Relaxed structures from a DFT study of a vacancy of Pt beside an adatom of H in free-standing monolayer 1T-PtSe2

They can include metastable forms and reference structures, such as a clean host or a free molecule. Learned potentials proposed many of the starting structures, and made any amorphous part.

A slab (HPt24Se50, net moment 1 μB), relaxed in HSE06:
75
Lattice="18.4601 0 0 -9.23 15.9869 0 0 0 19" pbc="T T F"
Se 2.196 1.215 7.281
Se 5.579 1.042 7.642
Se -0.089 4.322 7.628
Se 9.297 1.06 7.738
Se 3.657 4.261 7.66
Se 7.394 4.26 7.715
Se 14.72 4.313 7.746
Se -1.868 7.498 7.717
Se 1.847 7.479 7.711
Se 12.9 7.466 7.735
Se -3.684 10.644 7.723
Se 0.024 10.675 7.733
Se -5.54 13.776 7.665
Se -1.808 13.855 7.705
Se 11.092 4.25 7.757
Se 5.533 7.473 7.751
Se 9.212 7.468 7.76
Se 11.065 10.613 7.758
Se 3.73 10.702 7.798
Se 1.923 13.869 7.78
Se 13.103 1.055 7.866
Se 7.411 10.742 7.862
Se 5.638 13.907 7.947
Se 9.234 13.918 7.995
Se 16.966 1.029 8.154
Pt 1.786 3.13 8.812
Pt 5.51 3.176 8.948
Pt -5.554 15.968 8.856
Pt 7.397 0.001 8.995
Pt 9.23 3.192 9.039
Pt -1.898 3.315 9.042
Pt -3.707 6.438 9.043
Pt -0.014 6.416 8.99
Pt 3.667 6.361 9.004
Pt 7.369 6.379 9.044
Pt 11.066 6.395 9.048
Pt -5.527 9.589 9.046
Pt -1.83 9.613 9.033
Pt 1.863 9.599 9.041
Pt -3.672 12.787 8.995
Pt 0.031 12.805 9.034
Pt 11.133 0.014 9.076
Pt 12.934 3.223 9.098
Pt 5.546 9.586 9.092
Pt 9.237 9.578 9.099
Pt -7.342 12.737 9.059
Pt 3.732 12.808 9.14
Pt 14.886 0.025 9.303
Pt 7.421 12.785 9.279
Se -0.104 1.849 9.914
Se -7.424 14.954 10.117
Se 3.606 2.09 10.15
Se 7.343 2.128 10.286
Se 1.787 5.242 10.256
Se 5.5 5.281 10.298
Se 9.214 5.318 10.346
Se -1.848 5.408 10.338
Se 0.016 8.529 10.326
Se 3.681 8.491 10.347
Se -3.67 8.555 10.35
Se -5.473 11.715 10.341
Se -1.823 11.751 10.323
Se -3.718 14.93 10.267
Se 0.028 14.938 10.333
Se 11.073 2.147 10.375
Se 12.912 5.366 10.363
Se 7.376 8.49 10.385
Se 11.093 8.511 10.362
Se 1.851 11.723 10.367
Se 3.716 14.958 10.432
Se 14.791 2.253 10.47
Se 5.525 11.666 10.472
Se 9.32 11.676 10.455
Se 7.282 14.791 10.786
H 6.275 14.244 11.719

A slab (HPt24Se50, net moment 3 μB), relaxed in HSE06:
75
Lattice="18.4601 0 0 -9.23 15.9869 0 0 0 19" pbc="T T F"
Se 1.901 1.056 7.61
Se 5.523 1.076 7.588
Se 9.258 1.079 7.588
Se 12.999 1.055 7.647
Se -0.009 4.266 7.585
Se 3.696 4.264 7.596
Se 7.388 4.27 7.609
Se 11.09 4.266 7.617
Se 14.765 4.271 7.612
Se -1.851 7.47 7.609
Se 1.85 7.466 7.604
Se 5.541 7.471 7.622
Se 9.23 7.476 7.628
Se 12.917 7.465 7.612
Se -3.701 10.668 7.623
Se 0.003 10.662 7.608
Se 3.702 10.668 7.63
Se 11.064 10.672 7.634
Se 9.241 13.655 7.588
Se -5.565 13.859 7.643
Se -1.852 13.856 7.602
Se 1.865 13.857 7.614
Se 16.652 1.052 7.701
Se 7.391 10.688 7.658
Se 5.563 13.863 7.668
Pt 7.386 0.007 8.888
Pt 11.094 0.008 8.908
Pt -1.845 3.211 8.908
Pt 1.843 3.176 8.874
Pt 5.534 3.198 8.904
Pt 9.236 3.201 8.909
Pt 12.935 3.202 8.926
Pt -3.691 6.403 8.917
Pt 0 6.396 8.898
Pt 3.687 6.388 8.91
Pt 7.384 6.397 8.922
Pt 11.078 6.4 8.921
Pt -5.539 9.604 8.928
Pt -1.846 9.6 8.913
Pt 1.847 9.594 8.914
Pt 5.539 9.593 8.937
Pt 9.232 9.6 8.946
Pt -3.697 12.8 8.923
Pt 0.002 12.797 8.905
Pt 3.697 12.794 8.94
Pt -5.553 15.984 8.94
Pt -7.394 12.819 8.976
Pt 7.392 12.781 8.986
Pt 5.575 15.984 8.998
Se -0.002 2.039 10.078
Se 3.682 2.142 10.213
Se 7.384 2.13 10.197
Se 11.079 2.134 10.215
Se -1.834 5.338 10.214
Se 1.833 5.307 10.194
Se 5.534 5.325 10.214
Se 9.23 5.327 10.221
Se 12.924 5.335 10.218
Se -3.686 8.535 10.223
Se 0.001 8.524 10.208
Se 3.684 8.517 10.221
Se 7.383 8.521 10.239
Se 11.081 8.527 10.229
Se -5.525 11.726 10.246
Se -1.841 11.736 10.211
Se 1.838 11.727 10.219
Se -3.676 14.94 10.21
Se 0.004 14.937 10.192
Se 3.683 14.928 10.244
Se 14.786 2.161 10.252
Se 5.523 11.711 10.264
Se 9.239 11.717 10.284
Se 7.325 14.857 10.396
Se -7.057 14.748 10.463
H 6.404 14.311 11.415

A slab (HPt24Se50, charge +2, net moment 1 μB), relaxed in HSE06:
75
Lattice="18.4601 0 0 -9.23 15.9869 0 0 0 19" pbc="T T F"
Se 7.389 4.266 7.547
Se 12.969 1.038 7.61
Se 16.549 1.039 7.569
Se 5.497 1.066 7.564
Se 9.229 1.053 7.567
Se 0.036 4.222 7.572
Se 3.672 4.227 7.564
Se 14.801 4.237 7.59
Se 11.1 4.257 7.566
Se -1.829 7.451 7.589
Se 1.839 7.469 7.564
Se 5.526 7.466 7.568
Se 9.236 7.484 7.566
Se 12.945 7.474 7.584
Se -3.692 10.678 7.589
Se -0.001 10.658 7.592
Se 3.677 10.667 7.602
Se 7.383 10.712 7.61
Se 11.07 10.7 7.59
Se -1.842 13.845 7.563
Se 1.846 13.837 7.602
Se 5.52 13.846 7.648
Se 9.175 13.814 7.568
Se -5.555 13.907 7.571
Se 0.326 0.188 8.505
Pt 3.725 0.005 8.921
Pt 11.073 0 8.883
Pt -1.817 3.15 8.885
Pt 1.867 3.223 8.921
Pt 5.546 3.202 8.858
Pt 9.237 3.2 8.856
Pt 12.936 3.192 8.887
Pt -3.681 6.382 8.884
Pt 0.011 6.383 8.883
Pt 3.688 6.391 8.868
Pt 7.39 6.4 8.856
Pt 11.084 6.4 8.865
Pt -5.543 9.608 8.883
Pt -1.855 9.587 8.883
Pt 1.838 9.585 8.896
Pt 5.537 9.589 8.883
Pt 9.232 9.607 8.887
Pt -7.411 12.839 8.883
Pt -3.697 12.805 8.882
Pt -0.01 12.786 8.896
Pt 3.672 12.778 8.932
Pt -1.851 15.985 8.867
Pt 7.359 12.794 8.974
Pt 5.528 15.963 8.975
Se 0.056 2.138 10.183
Se 3.708 2.141 10.188
Se 7.388 2.141 10.161
Se 11.073 2.14 10.175
Se 14.778 2.145 10.228
Se -1.829 5.287 10.181
Se 1.857 5.326 10.16
Se 5.549 5.327 10.161
Se 9.234 5.331 10.153
Se 12.922 5.326 10.174
Se -3.704 8.52 10.181
Se -0.01 8.508 10.189
Se 3.695 8.509 10.182
Se 7.39 8.52 10.176
Se 11.073 8.528 10.174
Se -1.867 11.724 10.189
Se 1.819 11.708 10.218
Se 5.523 11.689 10.228
Se 9.246 11.726 10.227
Se -5.567 11.76 10.18
Se -3.689 14.932 10.16
Se -0.013 14.933 10.182
Se 3.654 14.925 10.229
Se -7.351 14.967 10.182
Se 7.212 14.822 10.442
H 6.28 14.283 11.453

A slab (HPt24Se50, charge -1), relaxed in r2SCAN+rVV10:
75
Lattice="18.4222 0 0 -9.2111 15.9541 0 0 0 19" pbc="T T F"
Se 16.263 1.143 7.471
Se 0.068 4.276 7.727
Se 12.88 1.03 7.766
Se 9.172 1.062 7.804
Se 7.367 4.245 7.83
Se 11.056 4.238 7.812
Se 14.782 4.224 7.784
Se 3.729 4.292 7.813
Se -1.842 7.437 7.807
Se 9.238 7.442 7.84
Se 12.92 7.41 7.834
Se 1.866 7.468 7.79
Se 5.565 7.46 7.808
Se -0.015 10.639 7.805
Se 3.693 10.633 7.805
Se -1.903 13.832 7.841
Se 1.816 13.822 7.796
Se 5.531 13.778 7.787
Se 5.391 1.065 7.882
Se -3.708 10.646 7.873
Se 11.066 10.632 7.884
Se 7.402 10.652 7.854
Se 9.265 13.689 7.853
Se -5.609 13.857 7.973
Se 1.475 0.97 8.253
Pt -1.77 3.088 8.972
Pt 9.21 3.178 9.144
Pt 12.923 3.163 9.09
Pt 1.898 3.278 9.131
Pt -3.647 6.328 9.135
Pt 0.023 6.379 9.095
Pt 3.71 6.417 9.131
Pt 7.386 6.381 9.148
Pt -1.845 9.563 9.144
Pt 1.84 9.582 9.126
Pt 5.54 9.58 9.141
Pt -0.027 12.766 9.131
Pt 3.672 12.758 9.119
Pt 1.82 15.949 9.112
Pt 5.504 15.93 9.052
Pt 7.306 0.001 9.155
Pt 5.518 3.205 9.176
Pt 11.074 6.357 9.156
Pt 12.912 9.539 9.193
Pt 9.222 9.561 9.184
Pt -3.719 12.769 9.212
Pt 7.369 12.751 9.175
Pt 3.551 0.006 9.331
Pt 11.053 12.727 9.292
Se 0.128 1.82 10.071
Se 11.076 2.115 10.432
Se 14.809 2.093 10.352
Se -1.758 5.207 10.407
Se 12.932 5.268 10.447
Se 0.006 8.496 10.445
Se 1.822 11.707 10.448
Se 3.672 14.884 10.439
Se 7.351 14.902 10.419
Se 7.361 2.124 10.477
Se 3.671 2.206 10.546
Se 5.537 5.346 10.477
Se 9.221 5.303 10.476
Se 1.863 5.38 10.454
Se -3.64 8.458 10.496
Se 3.681 8.533 10.462
Se 7.362 8.5 10.482
Se 11.067 8.473 10.496
Se -1.842 11.69 10.477
Se 5.489 11.697 10.478
Se 9.178 11.671 10.535
Se -3.73 14.914 10.508
Se -0.037 14.892 10.454
Se -5.5 11.639 10.568
Se -7.138 14.659 10.851
H 6.461 14.478 11.529

A slab (HPt24Se50, charge -1, net moment 2 μB), relaxed in r2SCAN+rVV10:
75
Lattice="18.4222 0 0 -9.2111 15.9541 0 0 0 19" pbc="T T F"
Se 16.355 1.133 7.54
Se 12.899 1.049 7.72
Se 9.201 1.073 7.736
Se 0.04 4.23 7.736
Se 14.752 4.241 7.722
Se 11.053 4.254 7.744
Se -1.848 7.433 7.736
Se 1.851 7.44 7.737
Se 5.544 7.449 7.745
Se 12.897 7.437 7.745
Se -0.01 10.633 7.729
Se 3.684 10.628 7.733
Se 9.218 13.66 7.675
Se 1.828 13.826 7.728
Se 5.517 13.805 7.713
Se 5.469 1.071 7.796
Se 3.707 4.252 7.769
Se 7.365 4.252 7.766
Se 9.22 7.453 7.759
Se -3.704 10.645 7.761
Se 7.375 10.647 7.753
Se 11.049 10.663 7.77
Se -1.872 13.832 7.756
Se -5.562 13.866 7.824
Se 1.686 0.988 8.047
Pt 16.612 3.122 9.004
Pt 12.908 3.178 9.044
Pt 3.674 12.758 9.048
Pt 5.513 15.941 9.023
Pt 7.355 0.002 9.079
Pt 1.866 3.211 9.115
Pt 5.527 3.196 9.112
Pt 9.214 3.189 9.076
Pt -3.673 6.362 9.064
Pt 0.005 6.368 9.051
Pt 3.693 6.391 9.074
Pt 7.376 6.386 9.081
Pt 11.06 6.378 9.076
Pt -1.849 9.566 9.059
Pt 1.836 9.57 9.055
Pt 5.528 9.577 9.067
Pt 9.212 9.583 9.083
Pt 12.892 9.573 9.083
Pt -3.703 12.77 9.099
Pt -0.014 12.762 9.057
Pt 7.361 12.758 9.059
Pt 11.023 12.805 9.131
Pt 1.837 15.952 9.052
Pt 3.652 -0.001 9.197
Se 0.025 2.065 10.299
Se 14.762 2.103 10.343
Se 7.381 2.121 10.412
Se 11.066 2.118 10.379
Se -1.816 5.267 10.368
Se 5.532 5.338 10.412
Se 9.217 5.315 10.405
Se 12.91 5.297 10.38
Se 1.847 5.359 10.406
Se -3.672 8.498 10.402
Se -0.006 8.501 10.374
Se 3.677 8.523 10.392
Se 7.365 8.516 10.4
Se 11.055 8.507 10.4
Se -5.53 11.69 10.432
Se -1.843 11.69 10.39
Se 1.83 11.698 10.376
Se 5.505 11.706 10.393
Se 9.183 11.709 10.415
Se -3.659 14.885 10.44
Se -0.005 14.884 10.386
Se 3.677 14.877 10.382
Se 7.377 14.902 10.351
Se 3.69 2.159 10.469
Se -7.143 14.724 10.651
H 6.516 14.421 11.46

A slab (HPt24Se50, charge -1), relaxed in r2SCAN+rVV10:
75
Lattice="18.4222 0 0 -9.2111 15.9541 0 0 0 19" pbc="T T F"
Se 9.146 13.515 7.786
Se -3.677 10.636 8.136
Se 0.012 10.623 8.149
Se 3.682 10.614 8.136
Se 7.334 10.6 8.082
Se 11.056 10.669 8.105
Se -1.796 13.838 8.137
Se -5.455 13.871 8.056
Se 5.525 13.877 8.129
Se 5.584 1.085 8.164
Se 9.243 1.084 8.16
Se 12.91 1.094 8.185
Se 16.502 1.222 8.198
Se 7.342 4.242 8.195
Se 11.062 4.271 8.186
Se -1.832 7.419 8.217
Se 1.825 7.386 8.197
Se 5.485 7.373 8.168
Se 9.192 7.433 8.154
Se 12.891 7.463 8.176
Se 1.859 13.841 8.15
Se 3.573 4.097 8.292
Se -0.011 4.18 8.334
Se 14.768 4.253 8.25
Se 1.564 0.77 8.583
Pt -7.407 12.856 9.289
Pt 9.206 9.6 9.418
Pt -3.663 12.777 9.431
Pt 3.705 12.764 9.45
Pt 7.37 12.763 9.362
Pt 11.079 0.002 9.491
Pt 14.772 0.014 9.502
Pt 5.525 3.162 9.549
Pt 9.219 3.198 9.501
Pt 12.893 3.203 9.529
Pt 3.656 6.319 9.526
Pt -3.703 6.412 9.535
Pt 7.357 6.376 9.5
Pt 11.044 6.404 9.496
Pt 5.517 9.55 9.453
Pt -5.545 9.622 9.461
Pt -1.841 9.577 9.483
Pt 1.847 9.554 9.477
Pt 0.025 12.757 9.47
Pt -5.429 15.94 9.475
Pt -1.796 15.952 9.484
Pt -0.005 6.361 9.571
Pt 1.765 3.051 9.718
Pt 16.535 3.231 9.66
Se -7.592 15.108 10.381
Se -5.57 11.81 10.731
Se 9.227 11.772 10.664
H -0.381 0.91 10.846
Se 7.4 2.115 10.831
Se 11.052 2.125 10.824
Se 9.21 5.333 10.825
Se 12.874 5.352 10.846
Se 0.001 8.528 10.828
Se 3.675 8.475 10.805
Se 7.378 8.535 10.771
Se -3.701 8.574 10.83
Se 11.038 8.563 10.782
Se -1.839 11.707 10.785
Se 1.867 11.686 10.783
Se 5.549 11.699 10.757
Se 7.332 14.801 10.801
Se -3.623 14.863 10.798
Se 0.031 14.869 10.813
Se 3.701 14.865 10.803
Se 3.738 2.038 10.919
Se 14.688 2.104 10.885
Se 1.835 5.274 10.89
Se 5.524 5.304 10.852
Se -1.884 5.411 10.943
Se -0.141 2.347 11.214

A slab (HPt24Se50, charge -1), relaxed in r2SCAN+rVV10:
75
Lattice="18.4222 0 0 -9.2111 15.9541 0 0 0 19" pbc="T T F"
Se 16.325 1.062 7.786
Se 12.799 1.087 8.057
Se 14.778 4.239 8.108
Se 0.109 4.267 8.079
Se -1.826 7.449 8.146
Se 5.528 13.787 8.114
H 17.45 0.139 8.159
Se 9.152 1.095 8.169
Se 3.745 4.307 8.2
Se 7.369 4.274 8.213
Se 11.042 4.277 8.171
Se 12.926 7.433 8.193
Se 1.874 7.479 8.167
Se 5.567 7.474 8.185
Se 9.241 7.473 8.214
Se 3.692 10.647 8.174
Se -3.697 10.669 8.228
Se -0.008 10.656 8.173
Se 7.405 10.652 8.195
Se 11.072 10.668 8.241
Se 1.807 13.839 8.152
Se 9.275 13.766 8.199
Se -1.891 13.854 8.217
Se 5.415 1.094 8.267
Se -5.575 13.89 8.335
Se 1.547 0.991 8.618
Pt -1.755 3.067 9.281
Pt 5.474 15.948 9.339
Pt 12.915 3.189 9.428
Pt 0.03 6.378 9.448
Pt 7.322 0.022 9.538
Pt 11.022 0.012 9.464
Pt 9.213 3.207 9.516
Pt 1.909 3.282 9.523
Pt -3.639 6.338 9.472
Pt 3.715 6.434 9.514
Pt 7.392 6.413 9.528
Pt 11.077 6.39 9.521
Pt -5.506 9.565 9.545
Pt -1.838 9.572 9.497
Pt 1.846 9.595 9.497
Pt 5.543 9.609 9.507
Pt 9.227 9.604 9.548
Pt -0.019 12.779 9.502
Pt 3.678 12.78 9.469
Pt 7.38 12.814 9.496
Pt 5.531 3.23 9.567
Pt -7.362 12.777 9.636
Pt -3.705 12.785 9.579
Pt 3.591 0.027 9.71
Se 0.12 1.752 10.417
Se 14.802 2.093 10.665
Se -1.756 5.155 10.707
Se 3.705 14.929 10.749
Se 11.086 2.136 10.782
Se 9.234 5.335 10.85
Se 12.943 5.288 10.802
Se 1.858 5.391 10.834
Se -3.636 8.45 10.83
Se 0.003 8.492 10.802
Se 7.37 8.544 10.848
Se 3.688 8.56 10.838
Se -1.836 11.69 10.844
Se 1.838 11.728 10.812
Se 5.514 11.74 10.813
Se -0.012 14.908 10.823
Se 7.199 14.916 10.8
Se 7.378 2.147 10.862
Se 3.688 2.224 10.942
Se 5.546 5.377 10.861
Se 11.077 8.509 10.862
Se -5.507 11.664 10.916
Se 9.173 11.736 10.869
Se -3.707 14.921 10.894
Se -7.124 14.69 11.214

A slab (HPt24Se50, charge -1), relaxed in HSE06:
75
Lattice="18.4601 0 0 -9.23 15.9869 0 0 0 19" pbc="T T F"
Se 16.285 1.154 7.484
Se 0.07 4.292 7.744
Se 12.902 1.035 7.783
Se 9.192 1.068 7.82
Se 11.081 4.249 7.828
Se 14.815 4.235 7.803
Se 3.74 4.307 7.823
Se 7.386 4.26 7.842
Se -1.843 7.455 7.824
Se 1.872 7.487 7.803
Se 5.577 7.478 7.823
Se -0.014 10.665 7.821
Se 3.7 10.656 7.82
Se 5.537 13.806 7.801
Se 1.819 13.854 7.811
Se 5.414 1.078 7.888
Se 12.95 7.424 7.851
Se 9.259 7.457 7.854
Se 11.092 10.646 7.895
Se -3.714 10.671 7.887
Se 7.415 10.671 7.868
Se 9.281 13.685 7.851
Se -1.905 13.864 7.853
Se -5.617 13.891 7.989
Se 1.481 0.994 8.26
Pt -1.776 3.106 8.968
Pt 5.508 15.965 9.047
Pt 7.322 0.005 9.145
Pt 9.23 3.189 9.137
Pt 12.95 3.172 9.085
Pt 1.906 3.293 9.124
Pt -3.652 6.344 9.132
Pt 0.026 6.398 9.091
Pt 3.719 6.434 9.122
Pt 7.402 6.398 9.141
Pt 11.098 6.373 9.15
Pt -1.848 9.586 9.138
Pt 1.844 9.604 9.119
Pt 5.55 9.602 9.135
Pt -0.027 12.795 9.124
Pt 3.677 12.785 9.113
Pt 1.822 15.984 9.108
Pt 5.533 3.218 9.165
Pt -5.519 9.559 9.185
Pt 9.241 9.582 9.176
Pt -3.725 12.798 9.202
Pt 7.378 12.77 9.167
Pt 3.572 0.011 9.319
Pt 11.08 12.746 9.279
Se 0.142 1.829 10.047
Se 14.842 2.1 10.32
Se 7.377 2.134 10.447
Se 11.099 2.123 10.404
Se -1.759 5.231 10.385
Se 9.24 5.317 10.448
Se 12.96 5.281 10.421
Se 1.871 5.395 10.425
Se 5.55 5.363 10.448
Se 0.008 8.519 10.419
Se 3.688 8.552 10.433
Se -1.846 11.717 10.448
Se 1.823 11.733 10.421
Se -0.039 14.926 10.424
Se 3.672 14.912 10.415
Se 7.353 14.93 10.387
Se 3.685 2.219 10.514
Se -3.647 8.477 10.466
Se 7.377 8.521 10.454
Se 11.091 8.493 10.467
Se -5.505 11.661 10.538
Se 5.491 11.718 10.454
Se 9.197 11.697 10.499
Se -3.737 14.949 10.475
Se -7.14 14.685 10.818
H 6.486 14.521 11.516

A slab (HPt24Se50, charge -1), relaxed in HSE06:
75
Lattice="18.4601 0 0 -9.23 15.9869 0 0 0 19" pbc="T T F"
Se 9.159 13.52 7.805
Se 7.345 10.614 8.107
Se 11.076 10.695 8.131
Se -5.457 13.899 8.081
Se 5.602 1.087 8.188
Se 9.258 1.089 8.187
Se 12.924 1.1 8.21
Se 16.49 1.244 8.206
Se 7.359 4.252 8.219
Se 11.08 4.284 8.211
Se -1.835 7.435 8.244
Se 1.829 7.401 8.221
Se 5.495 7.387 8.194
Se 9.211 7.45 8.179
Se 12.916 7.483 8.203
Se 0.011 10.645 8.177
Se 3.687 10.636 8.164
Se -3.683 10.66 8.164
Se -1.797 13.868 8.164
Se 1.86 13.871 8.18
Se 5.528 13.904 8.163
Se 3.583 4.107 8.313
Se 14.794 4.266 8.278
Se -0.012 4.188 8.359
Se 1.601 0.766 8.591
Pt -7.418 12.877 9.29
Pt 9.223 9.62 9.422
Pt -3.666 12.803 9.439
Pt 7.375 12.78 9.368
Pt 7.433 -0.001 9.49
Pt 11.096 0.003 9.499
Pt 14.784 0.014 9.508
Pt 9.237 3.206 9.506
Pt 12.915 3.213 9.533
Pt 3.663 6.33 9.528
Pt -3.712 6.428 9.541
Pt 7.372 6.391 9.503
Pt 11.065 6.42 9.501
Pt -5.558 9.645 9.466
Pt -1.845 9.597 9.489
Pt 1.849 9.572 9.482
Pt 5.525 9.567 9.459
Pt 0.024 12.783 9.477
Pt 3.707 12.788 9.459
Pt -5.427 15.974 9.479
Pt 5.54 3.17 9.55
Pt -0.007 6.374 9.574
Pt 1.772 3.062 9.719
Pt 16.56 3.245 9.665
Se -7.591 15.153 10.361
Se 9.249 11.799 10.639
Se 5.551 11.715 10.743
Se -5.574 11.831 10.718
H -0.369 0.926 10.833
Se 7.416 2.121 10.814
Se 11.072 2.131 10.807
Se 5.536 5.315 10.832
Se 9.228 5.347 10.807
Se 12.899 5.366 10.83
Se -0.001 8.543 10.81
Se 3.679 8.486 10.787
Se -3.712 8.594 10.811
Se 7.393 8.552 10.752
Se 11.061 8.583 10.765
Se -1.842 11.731 10.772
Se 1.865 11.705 10.77
Se 7.307 14.815 10.8
Se -3.628 14.896 10.782
Se 0.026 14.898 10.8
Se 3.697 14.892 10.793
Se 3.752 2.045 10.9
Se 14.713 2.113 10.864
Se 1.836 5.277 10.868
Se -1.889 5.433 10.93
Se -0.142 2.358 11.195

A slab (HPt24Se50, charge -2, net moment 1 μB), relaxed in r2SCAN+rVV10:
75
Lattice="18.4222 0 0 -9.2111 15.9541 0 0 0 19" pbc="T T F"
Se 16.327 1.173 7.529
Se 12.902 1.051 7.749
Se 0.03 4.255 7.737
Se 14.743 4.254 7.746
Se 9.245 13.643 7.723
Se 5.467 1.069 7.808
Se 9.205 1.076 7.76
Se 7.368 4.248 7.793
Se 3.719 4.269 7.772
Se 11.048 4.25 7.776
Se -1.854 7.442 7.763
Se 9.221 7.443 7.792
Se 12.895 7.425 7.775
Se 1.858 7.451 7.754
Se 5.553 7.451 7.768
Se -3.704 10.639 7.8
Se -0.006 10.639 7.751
Se 3.697 10.634 7.76
Se 11.057 10.627 7.8
Se 7.391 10.654 7.794
Se -1.872 13.835 7.783
Se 1.835 13.833 7.755
Se 5.536 13.807 7.75
Se -5.572 13.843 7.86
Se 1.698 1.016 8.003
Pt -1.813 3.145 9.014
Pt 5.521 15.949 9.046
Pt 7.347 -0.001 9.105
Pt 11.05 0 9.081
Pt 1.861 3.225 9.096
Pt 5.519 3.192 9.126
Pt 9.211 3.185 9.108
Pt 12.91 3.179 9.071
Pt -3.672 6.365 9.095
Pt 0.008 6.379 9.067
Pt 3.696 6.399 9.092
Pt 7.375 6.38 9.11
Pt 11.06 6.372 9.111
Pt -5.517 9.556 9.125
Pt -1.842 9.571 9.09
Pt 1.843 9.577 9.078
Pt 5.536 9.578 9.096
Pt 9.216 9.571 9.12
Pt -3.702 12.769 9.131
Pt -0.009 12.766 9.081
Pt 3.684 12.763 9.076
Pt 7.374 12.759 9.107
Pt 3.613 0 9.194
Pt 11.056 12.742 9.171
Se 0.03 2.036 10.244
Se 7.369 2.116 10.435
Se 11.067 2.116 10.409
Se 14.774 2.112 10.357
Se -1.802 5.277 10.396
Se 5.523 5.333 10.433
Se 9.213 5.31 10.44
Se 12.915 5.297 10.411
Se 1.843 5.361 10.418
Se -3.649 8.497 10.45
Se 0.005 8.508 10.399
Se 3.674 8.525 10.422
Se 7.361 8.51 10.434
Se 11.062 8.497 10.438
Se -1.832 11.695 10.419
Se 1.835 11.703 10.4
Se 5.503 11.705 10.432
Se 9.197 11.694 10.448
Se -0.01 14.881 10.418
Se 3.684 14.88 10.412
Se 7.398 14.916 10.359
Se 3.665 2.159 10.459
Se -5.505 11.673 10.479
Se -3.692 14.895 10.45
Se -7.161 14.715 10.675
H 6.526 14.453 11.471

A slab (HPt24Se50, charge -2, net moment 1 μB), relaxed in r2SCAN+rVV10:
75
Lattice="18.4222 0 0 -9.2111 15.9541 0 0 0 19" pbc="T T F"
Se 16.376 1.146 7.574
Se 2.03 1.168 7.618
Se 9.184 13.603 7.571
Se 5.532 1.071 7.726
Se 9.223 1.072 7.728
Se 12.905 1.053 7.732
Se 0.013 4.213 7.738
Se 3.697 4.248 7.725
Se 14.752 4.236 7.736
Se 7.382 4.257 7.74
Se 11.066 4.254 7.747
Se -1.852 7.424 7.734
Se 1.846 7.427 7.729
Se 5.544 7.444 7.726
Se 9.221 7.449 7.745
Se 12.893 7.438 7.738
Se -3.703 10.631 7.733
Se -0.01 10.626 7.711
Se 3.683 10.621 7.725
Se 7.369 10.644 7.729
Se 11.049 10.65 7.733
Se -1.852 13.833 7.729
Se 1.832 13.827 7.727
Se 5.507 13.812 7.704
Se -5.551 13.852 7.735
Pt 16.614 3.123 9.044
Pt 0.001 6.354 9.048
Pt -1.849 9.564 9.045
Pt 1.834 9.56 9.043
Pt -3.704 12.771 9.047
Pt -0.011 12.755 9.044
Pt 3.674 12.752 9.043
Pt 7.356 12.755 9.027
Pt 11.016 12.819 9.04
Pt 5.516 15.94 9.029
Pt 3.683 0.009 9.061
Pt 7.375 -0.001 9.055
Pt 1.854 3.179 9.062
Pt 5.529 3.187 9.057
Pt 9.219 3.189 9.065
Pt 12.911 3.177 9.06
Pt -3.677 6.366 9.067
Pt 3.69 6.38 9.053
Pt 7.375 6.382 9.063
Pt 11.06 6.381 9.072
Pt -5.532 9.579 9.065
Pt 5.525 9.569 9.055
Pt 9.211 9.586 9.056
Pt 1.842 15.948 9.058
Se 7.404 14.906 10.315
Se 3.688 2.124 10.372
Se 7.374 2.117 10.379
Se 11.061 2.113 10.385
Se 14.76 2.093 10.364
Se 0.037 2.222 10.426
Se -1.822 5.28 10.381
Se 1.844 5.325 10.389
Se 5.525 5.321 10.378
Se 9.213 5.315 10.396
Se 12.907 5.305 10.385
Se -3.671 8.513 10.401
Se -0.006 8.496 10.363
Se 3.667 8.519 10.393
Se 7.365 8.516 10.382
Se 11.052 8.519 10.383
Se -5.546 11.729 10.379
Se -1.852 11.694 10.363
Se 1.828 11.686 10.367
Se 5.509 11.704 10.385
Se 9.197 11.729 10.36
Se -7.268 14.869 10.422
Se -3.675 14.88 10.389
Se 0.004 14.863 10.395
Se 3.683 14.864 10.387
H 6.551 14.415 11.429

A slab (HPt24Se50, charge -2, net moment 1 μB), relaxed in HSE06:
75
Lattice="18.4601 0 0 -9.23 15.9869 0 0 0 19" pbc="T T F"
Se 2.092 1.209 7.583
Se 16.354 1.182 7.571
Se 9.2 13.571 7.571
Se 5.56 1.081 7.748
Se 3.717 4.276 7.748
Se -0.011 10.652 7.747
Se 5.511 13.84 7.736
Se 9.243 1.082 7.769
Se 12.923 1.064 7.77
Se 0.007 4.237 7.757
Se 7.407 4.277 7.778
Se 11.088 4.272 7.795
Se 14.775 4.258 7.78
Se -1.861 7.446 7.774
Se 1.851 7.449 7.76
Se 5.558 7.464 7.769
Se 9.243 7.467 7.795
Se 12.921 7.46 7.795
Se 3.692 10.645 7.762
Se -3.713 10.653 7.774
Se 7.383 10.66 7.771
Se 11.075 10.667 7.781
Se -5.558 13.875 7.757
Se -1.854 13.866 7.76
Se 1.834 13.862 7.762
Pt 3.7 0.018 9.041
Pt 16.641 3.146 9.046
Pt 1.866 3.197 9.041
Pt 7.363 12.774 9.038
Pt 11.045 12.838 9.047
Pt 5.514 15.977 9.037
Pt 7.389 0.004 9.067
Pt 5.545 3.202 9.059
Pt 9.239 3.201 9.087
Pt 12.937 3.189 9.081
Pt -3.684 6.384 9.094
Pt 0.002 6.375 9.057
Pt 3.698 6.398 9.066
Pt 7.391 6.401 9.087
Pt 11.084 6.399 9.103
Pt -5.543 9.604 9.094
Pt -1.854 9.588 9.063
Pt 1.837 9.584 9.057
Pt 5.535 9.592 9.076
Pt 9.23 9.609 9.081
Pt -3.709 12.801 9.057
Pt -0.012 12.786 9.057
Pt 3.677 12.781 9.058
Pt 1.844 15.985 9.076
Se 3.694 2.133 10.334
Se 14.794 2.1 10.348
Se 9.216 11.762 10.348
Se 7.398 14.929 10.297
Se 7.385 2.126 10.371
Se 11.084 2.12 10.385
Se 0.053 2.191 10.357
Se -1.817 5.301 10.379
Se 1.845 5.34 10.373
Se 5.534 5.333 10.371
Se 9.231 5.33 10.401
Se 12.935 5.318 10.392
Se -3.673 8.537 10.405
Se -0.005 8.519 10.356
Se 3.67 8.538 10.387
Se 7.378 8.539 10.385
Se 11.073 8.543 10.392
Se -1.856 11.724 10.356
Se 1.827 11.713 10.36
Se 5.507 11.728 10.384
Se -5.548 11.763 10.379
Se -7.307 14.937 10.357
Se -3.684 14.915 10.373
Se -0.002 14.896 10.387
Se 3.68 14.893 10.384
H 6.568 14.451 11.429
